{"compound": "Ba₂Ag₈S₇", "space_group": "Pmn2₁", "method": "DFT-r2SCAN", "distance to the convex hull [meV/atom]": 0.0, "cohesive energy [eV per atom]": 3.50, "density [g/cc]": 5.94}